Relaxed structures from a DFT study of interstitial Mn at the perfect 60° dislocation in Si (Fd-3m)

They can include metastable forms and reference structures, such as a clean host or a free molecule. Learned potentials proposed many of the starting structures, and made any amorphous part.

The defect in the dipole's cell (MnSi576, charge -1, net moment 4 μB), relaxed in r2SCAN:
577
Lattice="18.2425 -18.9558 -1.0481 21.6862 18.9558 0.6063 0 0 15.3992" pbc="T T T"
Si 23.819 -0.401 -0.186
Si 25.961 0.446 -0.184
Si 17.615 -2.76 -0.064
Si 19.852 -16.197 0.007
Si 22.126 -15.395 0.019
Si 20.043 -6.719 0.048
Si 22.252 -5.924 0.046
Si 15.467 -3.598 0.004
Si 22.078 -3.56 -0.035
Si 24.279 -2.74 -0.01
Si 15.552 -15.41 0.064
Si 15.672 -13.067 0.133
Si 22.286 -13.031 0.069
Si 24.552 -12.272 0.109
Si 17.872 -12.239 0.086
Si 17.9 -9.884 0.104
Si 24.587 -9.884 0.105
Si 20.108 -9.08 0.079
Si 13.496 -6.836 0.143
Si 26.809 -6.68 0.118
Si 15.637 -5.951 0.084
Si 28.853 -3.391 0.09
Si 11.289 -3.181 0.14
Si 13.545 -9.154 0.173
Si 26.835 -9.093 0.164
Si 29.046 -5.805 0.17
Si 11.345 -9.886 0.34
Si 10.885 -0.932 0.326
Si 31.823 -2.531 0.384
Si 9.121 -6.144 0.479
Si 38.823 -0.426 0.512
Si 32.412 -0.251 0.469
Si 34.645 0.463 0.517
Si 6.906 -6.785 0.601
Si 9.133 -3.856 0.585
Si 35.028 2.777 0.733
Si 4.975 -2.74 0.752
Si 30.815 3.836 0.905
Si 33.042 6.763 0.879
Si 5.428 -0.405 0.965
Si 7.702 0.316 1.033
Si 1.158 0.422 0.971
Si 30.825 6.124 1.001
Si 8.404 2.623 1.13
Si 28.598 9.863 1.137
Si 29.094 0.87 1.169
Si 28.667 3.126 1.332
Si 10.841 3.292 1.339
Si 10.844 5.745 1.293
Si 26.451 6.798 1.324
Si 13.085 9.061 1.312
Si 26.402 9.122 1.299
Si 24.292 13.07 1.346
Si 17.676 5.912 1.431
Si 24.301 5.934 1.392
Si 13.092 6.636 1.357
Si 19.888 6.709 1.429
Si 19.833 9.071 1.399
Si 15.338 9.859 1.373
Si 22.044 9.878 1.374
Si 22.086 12.238 1.393
Si 15.39 12.253 1.372
Si 17.659 13.02 1.411
Si 24.443 15.424 1.415
Si 15.621 2.726 1.493
Si 22.313 2.748 1.539
Si 17.829 3.547 1.513
Si 24.465 3.581 1.473
Si 17.845 15.384 1.467
Si 20.12 16.194 1.476
Si 13.97 -0.458 1.671
Si 20.535 -0.411 1.724
Si 16.108 0.389 1.66
Si 22.713 0.406 1.733
Si 27.192 -0.294 1.756
Si 18.793 -15.392 1.946
Si 18.741 -3.567 1.879
Si 14.367 -2.808 1.923
Si 20.922 -2.759 1.869
Si 16.567 -16.237 1.972
Si 18.953 -13.034 2.001
Si 21.185 -12.231 1.995
Si 21.225 -9.866 2.004
Si 16.802 -9.097 2.035
Si 23.459 -9.079 2.021
Si 16.734 -6.744 2.01
Si 23.411 -6.701 1.984
Si 18.917 -5.926 1.965
Si 25.642 -5.888 2.022
Si 12.355 -3.909 2.044
Si 25.505 -3.505 1.95
Si 27.73 -2.614 2.008
Si 14.599 -12.263 2.068
Si 14.619 -9.927 2.094
Si 27.972 -9.922 2.108
Si 30.215 -6.617 2.129
Si 12.431 -6.191 2.12
Si 32.508 -5.887 2.239
Si 10.24 -9.166 2.304
Si 32.689 -3.508 2.335
Si 31.235 0.703 2.268
Si 10.225 -6.865 2.364
Si 35.017 -2.758 2.36
Si 35.557 -0.432 2.448
Si 5.857 -5.961 2.549
Si 8.113 -2.949 2.546
Si 37.811 0.384 2.461
Si 5.924 -3.631 2.646
Si 33.996 3.614 2.675
Si 10.838 -0.899 2.772
Si 31.789 2.934 2.765
Si 34.078 5.944 2.776
Si 2.197 -0.394 2.897
Si 4.477 0.415 2.935
Si 8.56 -0.665 2.953
Si 4.969 2.748 2.992
Si 29.728 6.823 2.976
Si 29.701 9.127 3.034
Si 7.307 3.471 3.058
Si 7.428 5.86 3.091
Si 27.564 6.033 3.234
Si 9.712 6.601 3.195
Si 11.957 9.906 3.215
Si 25.311 9.929 3.219
Si 12.148 2.626 3.319
Si 14.284 5.878 3.303
Si 16.519 6.691 3.343
Si 23.195 6.728 3.315
Si 16.478 9.07 3.308
Si 23.135 9.082 3.291
Si 18.716 9.858 3.323
Si 18.766 12.225 3.334
Si 25.337 12.259 3.254
Si 21.004 13.03 3.329
Si 25.568 2.795 3.415
Si 14.394 3.495 3.381
Si 21.178 3.559 3.445
Si 27.664 3.705 3.361
Si 21.01 5.917 3.36
Si 21.186 15.389 3.391
Si 23.423 16.226 3.37
Si 12.682 0.305 3.498
Si 18.994 2.75 3.459
Si 17.217 -0.421 3.627
Si 19.381 0.403 3.62
Si 23.926 -0.39 3.68
Si 26.096 0.487 3.685
Si 15.478 -3.602 3.85
Si 22.09 -3.554 3.816
Si 17.624 -2.765 3.794
Si 24.3 -2.74 3.842
Si 19.855 -16.193 3.86
Si 15.506 -15.433 3.902
Si 22.126 -15.384 3.87
Si 22.289 -13.021 3.919
Si 17.861 -12.249 3.934
Si 20.106 -9.081 3.928
Si 20.045 -6.718 3.895
Si 15.636 -5.956 3.94
Si 22.256 -5.92 3.895
Si 11.211 -3 3.853
Si 15.655 -13.079 3.972
Si 24.556 -12.259 3.956
Si 17.896 -9.89 3.953
Si 24.598 -9.869 3.954
Si 26.85 -9.073 4.013
Si 13.509 -6.874 4.047
Si 26.835 -6.65 3.968
Si 29.083 -5.762 4.029
Si 29.081 -3.316 3.97
Si 13.549 -9.185 4.053
Si 11.343 -9.907 4.196
Si 31.51 -2.637 4.202
Si 32.106 -0.311 4.215
Si 9.13 -6.097 4.316
Si 34.446 0.408 4.328
Si 6.916 -6.756 4.443
Si 9.125 -3.797 4.409
Si 38.836 -0.435 4.373
Si 5.001 -2.742 4.62
Si 34.966 2.731 4.564
Si 33.032 6.74 4.737
Si 1.149 0.428 4.819
Si 30.827 3.778 4.77
Si 5.531 -0.418 4.857
Si 30.817 6.078 4.862
Si 7.874 0.293 4.971
Si 8.437 2.629 4.991
Si 28.601 9.889 4.982
Si 10.849 5.749 5.148
Si 26.435 6.849 5.124
Si 26.396 9.161 5.122
Si 10.856 3.299 5.197
Si 24.302 5.943 5.236
Si 13.096 6.639 5.208
Si 13.084 9.064 5.162
Si 15.338 9.86 5.224
Si 22.045 9.879 5.224
Si 22.088 12.239 5.246
Si 15.384 12.25 5.223
Si 24.299 13.064 5.207
Si 15.61 2.727 5.34
Si 28.739 2.973 5.317
Si 24.455 3.589 5.326
Si 17.673 5.91 5.282
Si 19.887 6.707 5.282
Si 19.833 9.072 5.25
Si 17.657 13.014 5.261
Si 17.85 15.375 5.323
Si 24.459 15.42 5.281
Si 20.119 16.187 5.328
Si 22.306 2.755 5.382
Si 17.826 3.543 5.363
Si 13.836 -0.501 5.493
Si 16.003 0.378 5.494
Si 22.714 0.412 5.547
Si 20.549 -0.411 5.554
Si 18.749 -3.57 5.732
Si 20.93 -2.759 5.718
Si 27.257 -0.318 5.678
Si 16.545 -16.237 5.812
Si 18.78 -15.396 5.793
Si 21.182 -12.233 5.846
Si 23.414 -6.701 5.833
Si 18.925 -5.928 5.816
Si 12.281 -3.74 5.807
Si 25.536 -3.506 5.79
Si 14.366 -2.811 5.76
Si 18.947 -13.038 5.851
Si 14.613 -12.28 5.922
Si 21.224 -9.867 5.854
Si 16.806 -9.096 5.885
Si 23.46 -9.079 5.87
Si 16.743 -6.742 5.86
Si 12.382 -6.065 5.936
Si 25.648 -5.888 5.872
Si 27.785 -2.639 5.85
Si 14.636 -9.954 5.954
Si 27.976 -9.915 5.958
Si 30.226 -6.613 5.983
Si 10.243 -9.147 6.144
Si 32.511 -5.873 6.091
Si 32.643 -3.486 6.134
Si 10.216 -6.843 6.203
Si 34.987 -2.758 6.191
Si 35.495 -0.428 6.25
Si 31.397 0.647 6.225
Si 37.774 0.385 6.287
Si 5.875 -5.957 6.406
Si 8.177 -2.949 6.419
Si 29.115 0.872 6.4
Si 5.972 -3.624 6.51
Si 34.032 3.614 6.534
Si 31.842 2.93 6.633
Si 34.092 5.942 6.629
Si 2.179 -0.391 6.729
Si 4.438 0.428 6.746
Si 4.97 2.755 6.835
Si 29.719 6.844 6.814
Si 8.764 -0.724 6.911
Si 7.308 3.487 6.898
Si 7.428 5.872 6.936
Si 29.704 9.145 6.874
Si 9.713 6.61 7.044
Si 27.591 3.885 7.125
Si 27.514 6.168 7.053
Si 23.141 9.085 7.142
Si 11.96 9.909 7.068
Si 25.327 9.907 7.082
Si 25.355 12.246 7.112
Si 12.151 2.594 7.178
Si 14.39 3.485 7.235
Si 14.28 5.871 7.156
Si 21.017 5.916 7.211
Si 16.514 6.688 7.194
Si 23.202 6.732 7.165
Si 16.474 9.068 7.159
Si 18.712 9.856 7.175
Si 18.759 12.222 7.186
Si 20.997 13.026 7.18
Si 21.174 15.385 7.243
Si 23.406 16.231 7.214
Si 18.995 2.75 7.308
Si 25.571 2.797 7.251
Si 21.181 3.556 7.296
Si 17.214 -0.417 7.441
Si 12.747 0.279 7.423
Si 19.391 0.403 7.448
Si 23.825 -0.398 7.514
Si 25.965 0.447 7.501
Si 17.609 -2.76 7.632
Si 19.852 -16.196 7.707
Si 22.127 -15.391 7.719
Si 20.046 -6.72 7.746
Si 22.256 -5.922 7.744
Si 15.463 -3.598 7.702
Si 22.098 -3.557 7.66
Si 24.308 -2.736 7.677
Si 15.519 -15.435 7.765
Si 15.66 -13.085 7.832
Si 22.291 -13.026 7.768
Si 24.559 -12.262 7.808
Si 17.862 -12.248 7.786
Si 17.897 -9.89 7.803
Si 24.6 -9.87 7.805
Si 20.107 -9.081 7.778
Si 13.495 -6.835 7.841
Si 26.841 -6.647 7.817
Si 15.635 -5.95 7.782
Si 29.094 -3.304 7.839
Si 11.289 -3.181 7.84
Si 13.545 -9.154 7.871
Si 26.852 -9.071 7.864
Si 29.09 -5.756 7.884
Si 11.345 -9.885 8.039
Si 10.886 -0.932 8.027
Si 31.534 -2.631 8.057
Si 32.261 -0.331 8.147
Si 9.121 -6.142 8.18
Si 38.817 -0.429 8.211
Si 34.536 0.394 8.215
Si 6.906 -6.785 8.302
Si 9.133 -3.855 8.286
Si 34.988 2.726 8.425
Si 4.98 -2.741 8.451
Si 30.819 3.835 8.592
Si 33.041 6.764 8.576
Si 5.433 -0.405 8.665
Si 7.706 0.316 8.732
Si 1.155 0.422 8.67
Si 30.825 6.121 8.698
Si 29.065 0.906 8.848
Si 8.407 2.623 8.83
Si 28.598 9.863 8.839
Si 28.661 3.155 9.028
Si 10.842 3.292 9.039
Si 10.844 5.746 8.993
Si 26.447 6.81 9.033
Si 13.084 9.063 9.013
Si 26.4 9.13 9.005
Si 24.293 13.068 9.046
Si 17.676 5.913 9.13
Si 24.299 5.939 9.091
Si 13.093 6.637 9.058
Si 19.888 6.709 9.128
Si 19.833 9.071 9.098
Si 15.337 9.862 9.076
Si 22.045 9.877 9.073
Si 22.086 12.236 9.092
Si 15.383 12.255 9.074
Si 17.653 13.018 9.113
Si 24.449 15.421 9.114
Si 15.62 2.726 9.192
Si 22.312 2.751 9.237
Si 17.829 3.548 9.212
Si 24.463 3.588 9.167
Si 17.824 15.383 9.166
Si 20.105 16.191 9.178
Si 13.97 -0.458 9.371
Si 20.532 -0.409 9.42
Si 27.189 -0.282 9.449
Si 16.108 0.389 9.359
Si 22.709 0.409 9.426
Si 18.79 -15.391 9.643
Si 18.736 -3.568 9.57
Si 25.532 -3.496 9.637
Si 14.365 -2.809 9.623
Si 20.915 -2.759 9.552
Si 16.562 -16.239 9.667
Si 18.953 -13.034 9.699
Si 21.186 -12.229 9.694
Si 21.227 -9.864 9.702
Si 16.8 -9.098 9.733
Si 23.462 -9.075 9.719
Si 16.732 -6.746 9.707
Si 23.417 -6.696 9.68
Si 18.914 -5.927 9.661
Si 25.651 -5.88 9.717
Si 12.354 -3.909 9.744
Si 27.773 -2.596 9.692
Si 14.596 -12.266 9.765
Si 14.617 -9.929 9.792
Si 27.974 -9.922 9.808
Si 30.219 -6.62 9.835
Si 12.43 -6.192 9.82
Si 10.239 -9.167 10.003
Si 32.504 -5.889 9.952
Si 32.638 -3.506 9.984
Si 31.195 0.703 9.964
Si 10.224 -6.866 10.064
Si 34.986 -2.757 10.057
Si 35.541 -0.438 10.131
Si 5.857 -5.961 10.25
Si 8.114 -2.948 10.246
Si 37.798 0.383 10.153
Si 5.926 -3.631 10.346
Si 33.993 3.607 10.366
Si 10.84 -0.899 10.473
Si 31.788 2.925 10.453
Si 34.075 5.938 10.47
Si 2.201 -0.394 10.592
Si 4.479 0.416 10.632
Si 8.562 -0.665 10.654
Si 4.971 2.749 10.69
Si 29.727 6.818 10.674
Si 29.7 9.124 10.735
Si 7.309 3.472 10.756
Si 7.429 5.861 10.79
Si 27.562 6.036 10.94
Si 9.712 6.602 10.894
Si 11.957 9.904 10.921
Si 25.309 9.932 10.924
Si 12.148 2.625 11.019
Si 14.285 5.877 11.003
Si 16.518 6.691 11.043
Si 23.193 6.728 11.016
Si 16.478 9.07 11.009
Si 23.135 9.082 10.992
Si 18.716 9.856 11.023
Si 18.765 12.222 11.033
Si 25.336 12.261 10.957
Si 21.003 13.028 11.028
Si 25.562 2.804 11.11
Si 14.394 3.494 11.081
Si 21.176 3.559 11.143
Si 27.663 3.705 11.062
Si 21.008 5.917 11.06
Si 21.191 15.386 11.081
Si 23.427 16.227 11.064
Si 12.684 0.305 11.198
Si 18.992 2.749 11.158
Si 17.216 -0.423 11.326
Si 19.38 0.402 11.319
Si 23.914 -0.387 11.375
Si 26.082 0.497 11.369
Si 15.477 -3.604 11.548
Si 22.067 -3.557 11.495
Si 17.623 -2.766 11.49
Si 24.268 -2.74 11.503
Si 19.857 -16.192 11.554
Si 15.515 -15.422 11.599
Si 22.127 -15.383 11.566
Si 22.29 -13.022 11.616
Si 17.864 -12.245 11.632
Si 20.105 -9.081 11.625
Si 20.042 -6.719 11.591
Si 15.635 -5.959 11.638
Si 22.251 -5.921 11.588
Si 11.212 -3.001 11.554
Si 15.659 -13.072 11.669
Si 24.556 -12.26 11.655
Si 17.896 -9.888 11.651
Si 24.596 -9.871 11.652
Si 26.848 -9.077 11.712
Si 13.507 -6.878 11.746
Si 26.829 -6.654 11.665
Si 29.078 -5.77 11.735
Si 29.029 -3.322 11.689
Si 13.546 -9.19 11.751
Si 11.339 -9.915 11.894
Si 31.555 -2.616 11.921
Si 32.139 -0.281 11.902
Si 9.13 -6.097 12.017
Si 34.475 0.43 12.023
Si 6.916 -6.757 12.143
Si 9.125 -3.797 12.11
Si 38.842 -0.435 12.057
Si 5 -2.741 12.319
Si 34.978 2.746 12.258
Si 33.027 6.729 12.433
Si 1.151 0.43 12.51
Si 30.824 3.757 12.461
Si 5.531 -0.417 12.556
Si 30.81 6.064 12.562
Si 7.873 0.294 12.671
Si 8.437 2.629 12.69
Si 28.601 9.888 12.682
Si 10.85 5.748 12.847
Si 26.436 6.845 12.829
Si 26.397 9.16 12.826
Si 10.856 3.298 12.897
Si 24.301 5.943 12.937
Si 13.096 6.636 12.908
Si 13.086 9.06 12.863
Si 15.338 9.859 12.926
Si 22.045 9.878 12.925
Si 22.088 12.238 12.945
Si 15.387 12.25 12.929
Si 24.298 13.066 12.907
Si 15.61 2.725 13.04
Si 28.747 2.925 13.005
Si 24.452 3.589 13.025
Si 17.673 5.908 12.982
Si 19.886 6.706 12.982
Si 19.833 9.07 12.95
Si 17.66 13.013 12.962
Si 17.866 15.373 12.997
Si 24.459 15.422 12.978
Si 20.129 16.187 13.012
Si 22.303 2.756 13.082
Si 17.826 3.541 13.063
Si 13.837 -0.503 13.194
Si 16.004 0.377 13.194
Si 22.709 0.413 13.247
Si 20.545 -0.411 13.254
Si 18.746 -3.571 13.429
Si 20.926 -2.759 13.412
Si 27.212 -0.328 13.367
Si 16.558 -16.228 13.506
Si 18.789 -15.393 13.489
Si 18.949 -13.036 13.548
Si 21.182 -12.235 13.544
Si 23.395 -6.714 13.529
Si 18.924 -5.928 13.514
Si 12.283 -3.742 13.507
Si 25.411 -3.542 13.462
Si 14.368 -2.813 13.46
Si 27.609 -2.674 13.501
Si 14.614 -12.28 13.621
Si 21.219 -9.871 13.552
Si 16.806 -9.096 13.584
Si 23.453 -9.089 13.568
Si 16.742 -6.742 13.559
Si 12.382 -6.068 13.636
Si 25.626 -5.913 13.566
Si 14.634 -9.954 13.652
Si 27.975 -9.917 13.658
Si 30.225 -6.614 13.681
Si 10.242 -9.152 13.843
Si 32.515 -5.866 13.796
Si 32.753 -3.482 13.828
Si 10.216 -6.847 13.902
Si 35.058 -2.741 13.873
Si 35.535 -0.408 13.939
Si 31.449 0.65 13.933
Si 37.803 0.394 13.977
Si 5.874 -5.956 14.105
Si 8.175 -2.949 14.119
Mn 30.175 -1.907 14.089
Si 29.127 0.8 14.133
Si 5.969 -3.623 14.21
Si 34.041 3.615 14.233
Si 31.839 2.953 14.341
Si 34.09 5.944 14.327
Si 2.176 -0.389 14.424
Si 4.436 0.428 14.443
Si 4.969 2.755 14.533
Si 29.719 6.837 14.513
Si 8.762 -0.723 14.611
Si 7.307 3.487 14.597
Si 7.427 5.871 14.635
Si 29.702 9.14 14.573
Si 27.521 6.137 14.746
Si 9.712 6.609 14.742
Si 27.603 3.844 14.82
Si 23.14 9.084 14.843
Si 11.961 9.907 14.767
Si 25.326 9.908 14.782
Si 25.354 12.248 14.812
Si 12.15 2.593 14.878
Si 25.565 2.792 14.95
Si 14.39 3.483 14.935
Si 14.281 5.869 14.856
Si 21.016 5.915 14.911
Si 16.515 6.685 14.894
Si 23.202 6.731 14.867
Si 16.476 9.064 14.858
Si 18.713 9.854 14.874
Si 18.763 12.221 14.885
Si 20.998 13.027 14.878
Si 21.175 15.386 14.935
Si 23.406 16.233 14.911
Si 18.996 2.749 15.009
Si 21.181 3.555 14.998
Si 17.215 -0.418 15.143
Si 12.746 0.278 15.123
Si 19.392 0.401 15.15
